Task: estimate the ωB97M-V//ωB97X-D3(BJ) result for the homogeneous gas reaction WCl5 + SiH2 → W(SiH2Cl)Cl4 (bond insertion) (remark: this method missed its lab check on transition metals' reaction enthalpies; strong spin-orbit coupling is left out; the bond is only partly broken in the product).
Answer: ΔH_rxn at 298 K -251.8 kJ mol⁻¹, Gibbs free energy change for the reaction at 100 °C and 1 bar -193.9 kJ mol⁻¹, Gibbs free energy change for the reaction at 200 °C and 1 bar -178.3 kJ mol⁻¹, Gibbs free energy change for the reaction at 300 °C and 1 bar -162.9 kJ mol⁻¹ and Gibbs free energy change for the reaction at 400 °C and 1 bar -147.6 kJ mol⁻¹